Simulation summary

Task: estimate the r²SCAN+rVV10 shifted to the HSE06 gap result for Na5AuSe12 (P2_1, no. 4).
Answer: principal refractive index at 589 nm (axis inclined 29° to c) 2.20, refractive index along the b axis at 589 nm 2.89 and principal refractive index at 589 nm (12° from a) 3.05

Task: estimate the r²SCAN+rVV10 shifted to the HSE06 gap result for Bi2Po2S (R-3m, no. 166).
Answer: ordinary refractive index at 589 nm 6.27 and nc(589 nm) 6.06

Q: What does r²SCAN+rVV10 shifted to the HSE06 gap give for C11H21NO7 (P2_1, no. 4)?
A: The principal refractive index at 589 nm (axis nearly normal to the ab plane) is 1.55, the refractive index along the b axis at 589 nm is 1.57 and the principal refractive index at 589 nm (6° from a) is 1.63.

Task: estimate the r²SCAN+rVV10 shifted to the HSE06 gap result for C8H12Cd2O11 (P-1, no. 2).
Answer: principal refractive index at 589 nm (axis inclined 29° to c) 1.59, refractive index for 589 nm light polarised at an angle of 35° to the b-axis 1.66 and principal refractive index at 589 nm (14° from a) 1.75

Task: estimate the r²SCAN+rVV10 shifted to the HSE06 gap result for KErSnCl6 (P312, no. 149).
Answer: ordinary refractive index at 589 nm 1.88 and nc(589 nm) 1.81

Task: estimate the r²SCAN shifted to the HSE06 gap result for MgPo(BO3)2 (R-3, no. 148).
Answer: ordinary refractive index at 589 nm 2.09 and nc(589 nm) 1.98

Q: What does r²SCAN+rVV10 shifted to the HSE06 gap give for RuOCl2 (Immm)?
A: The index of refraction for a-polarized light (589 nm) is 2.61, the refractive index along the b axis at 589 nm is 14.07 and the nc(589 nm) is 2.41.

Q: What does r²SCAN shifted to the HSE06 gap give for Ag3ZrF7 (Cm, no. 8)?
A: The refractive index n at 589 nm for polarisation normal to (100) is 1.68, the refractive index along the b axis at 589 nm is 1.72 and the nc(589 nm) is 1.74.

Task: estimate the r²SCAN+rVV10 shifted to the HSE06 gap result for C6H8N4O4 (Cc, no. 9).
Answer: principal refractive index at 589 nm (axis inclined 37° to c) 1.61, refractive index along the b axis at 589 nm 1.82 and principal refractive index at 589 nm (32° from a) 1.90

Q: What does r²SCAN+rVV10 shifted to the HSE06 gap give for BaTa2S6 (C2/m, no. 12)?
A: The principal refractive index at 589 nm (axis nearly normal to the ab plane) is 2.96, the principal refractive index at 589 nm (7° from a) is 3.35 and the refractive index along the b axis at 589 nm is 3.48.

Task: estimate the r²SCAN shifted to the HSE06 gap result for Pr2WN4 (Fddd, no. 70).
Answer: index of refraction for a-polarized light (589 nm) 2.70, refractive index along the b axis at 589 nm 2.78 and nc(589 nm) 2.66

Task: estimate the r²SCAN shifted to the HSE06 gap result for Ti3GeO8 (C222).
Answer: index of refraction for a-polarized light (589 nm) 2.27, refractive index along the b axis at 589 nm 2.28 and nc(589 nm) 2.27